Computed values

DFT-HSE06 gives Li8TiO6 (P63cm) (temperature: 300) a BTE-predicted c-direction phonon thermal conductivity κph at 300 K in HSE06 of 5.83 W/(m K). DFT-r2SCAN gives LiSnP (R-3m) a bulk modulus B0 of 45 GPa. DFT-r2SCAN gives MgHgSi2As4 (I-4) a high-frequency dielectric constant ε∞ (r2SCAN) of 11.53. HSE06, of the electrons alone, at long wavelengths gives Ti2Si2O7 (C2/m) a birefringence Δn of 0.071 and a refractive index n of 1.844. Meep, on r²SCAN+U with the gap of HSE06 gives GdVO4 (I41/amd) an ER of the wire-grid polarizer (WGP) at 365 nm of 0.0 dB and a WGP transmittance at 365 nm of 96 %. r²SCAN+rVV10, harmonic gives Cu3GaTe4 (Pmn21) an RMS displacement of Te along one axis at 298 K (r2SCAN+rVV10) of 0.1091 Å. r²SCAN+rVV10, with independent particles gives ZnSnBi2 (I-42d) a k (film, λ = 193 nm) of 1.98 and a refractive index n of the film at 193 nm of 0.82. the Boltzmann equation for a metal (on r²SCAN's electron-phonon coupling, with PBEsol's spin-orbit correction) gives ZrTe3 (P21/m) a r2SCAN electron mean free path at 300 K, including any spin-orbit correction of 4.2 nm, a r2SCAN electron-phonon resistivity at 300 K, SOC-corrected where applicable of 131.62 μΩ·cm, a r2SCAN resistivity of a square wire of width 8 nm at 300 K, including any spin-orbit correction of 79.1 μΩ·cm, a Drude relaxation time at 300 K (r2SCAN, with any spin-orbit correction) of 5.9 fs, a ratio of the resistivity along the least conductive direction to that along the most conductive of 39.12 and a phonon-limited electrical resistivity at 300 K in the lowest-resistivity direction of 72.13 μΩ·cm. DFT-HSE06 predicts that AgAlBr4 (P-42c) has a computed band gap of 4.38 eV. r²SCAN, from the optical spectrum gives Mo12NiSi3 (Pmmm) a Drude plasma energy ħω_p of 3.73 eV. AMSET without the carriers' screening of phonons (r²SCAN's bands fitted to HSE06's, with spin-orbit coupling) predicts that Ba2SnTe3 (C2/c) has an AMSET-calculated electron mobility μe at 600 K of 14 cm2/V·s, a maximum n-type power factor at 600 K (AMSET) of 11.2 μW/(cm K²), a Seebeck coefficient calculated with AMSET at 600 K and an electron concentration of 10¹⁹ cm⁻³ of -412 uV/K, a maximum figure of merit zT under electron doping at 600 K using an assumed lattice thermal conductivity of 0.49, an electron drift mobility along the second-best axis at T = 600 K from AMSET of 3 cm2/V·s and a polar optical phonon scattering rate of electrons in the pure crystal at 600 K of 325.4 per ps. Boltzmann equation in r²SCAN predicts that hexagonal GdInO3 (temperature: 400) (remark: without scattering by spins) has a directionally averaged lattice thermal conductivity κL at 400 K from the r2SCAN phonon BTE of 8.88 W/(m K), a smallest eigenvalue of the κL tensor at 400 K (r2SCAN-BTE) of 8.49 W/(m K) and an anisotropy factor κ_lat(max)/κ_lat(min) at T = 400 K from the BTE with the r2SCAN meta-GGA of 1.14. DFT-r2SCAN gives K2NaGaAs2 (Ibam) a shear elastic modulus of 15 GPa and a Young modulus of 38 GPa. PBE0 gives Ca2Cu2HfS5 (C2/m) a net spin moment of 0.00 μB/atom. DFT-HSE06 gives LuZnAsO (P4/nmm) a computed Eg (direct) of 1.73 eV. Boltzmann equation in PBEsol gives Ge(TeO3)2 (P21/c) (temperature: 300) a mean κL at 300 K (BTE, PBEsol) of 5.19 W/(m K), a PBEsol Boltzmann-transport lattice thermal conductivity κl along the lowest-κ direction at 300 K of 3.00 W/(m K), a κL,max/κL,min at 300 K from the PBEsol phonon BTE of 2.80, a phonon ⟨Γ/ω⟩ at 300 K (PBEsol, BTE) of 1.53 % and a coherence fraction κC/κL at 300 K (PBEsol, BTE) of 4.06 %. r²SCAN+DMFT at 600 K with no U on the anions, paramagnetic, from the conductivity under 0.5 eV gives anti-CdI2-type Ti2O (P-3m1) a ħω_p (DMFT, σ(ω) integrated from 0 to 0.5 eV) of 3.72 eV. DFT-r2SCAN predicts that NaAcS2 (I41/amd) has a net spin moment of 0.00 μB/atom. Boltzmann equation in r²SCAN+rVV10 predicts that HgCdTe2 (P-4m2) has a proportion of κL due to wave-like phonon tunnelling at 300 K (Boltzmann equation, r2SCAN) of 8.00 %, an anisotropy factor κ_lat(max)/κ_lat(min) at T = 300 K from the BTE with the r2SCAN meta-GGA of 1.17, a smallest eigenvalue of the κL tensor at 300 K (r2SCAN-BTE) of 0.79 W/(m K), a mean ratio of phonon line width to phonon frequency at 300 K (DFT-BTE, r2SCAN) of 5.60 % and a directionally averaged lattice thermal conductivity κL at 300 K from the r2SCAN phonon BTE of 0.88 W/(m K). r²SCAN, from the Fermi surface predicts that Sr4CaSi3 (I4/mcm) has a ⟨ħω_p⟩ of 0.48 eV. DFT-r2SCAN gives KLi3Te2 (C2/m) a bulk modulus B0 of 17 GPa. r²SCAN+rVV10 predicts that AgI4 (P1) has an average volume per atom of 38.6 A^3/atom. HSE06+D3 predicts that InGaSeS2 (Cmc21) (remark: relaxed again to a b axis 10% shorter than its try's) has a frequency of the highest optical mode at Γ calculated with the HSE06 hybrid functional, neglecting LO–TO splitting of 400 cm-1, a HSE06 IR intensity ratio I_max/ΣI of 18 %, an integrated molar absorption coefficient of the strongest IR line at the HSE06 level of 306 km/mol per formula unit and a ΣI_IR/V (all modes, HSE06) of 14.91 km/mol per Å³. r²SCAN+rVV10 gives MgCd3Se4 (I-42m) a computed band gap of 1.56 eV.